{"formula": "WMoSe2Te2", "sg": "P-6m2, No. 187", "xc": "rev-vdW-DF2", "orientationally averaged effective hole mass (harmonic average) [mₑ]": 0.640}